Formula; Space group; Case; Theory; Remark; Substitution energy E_sub [eV]
Ga₄GeSb₂Se; I4̄2m, No. 121; point defect Sn_Sb, 1/10 substitution; LDA; doubtful: it includes the strain energy of another functional's geometry; 0.74
MnGaGe; P4/nmm; Cr substituting for Mn, 1 in 8; PBEsol; -; 0.17